Computed values

1. ZnAuC3N3 (Aem2, orthorhombic): r2SCAN meta-GGA atomic volume 19 Å³/atom
2. o-MAX AlMo2TiC2: DFT (PBEsol) volumetric mass density 6.78 g/cm^3, density of states at the Fermi level 0.48 per eV per atom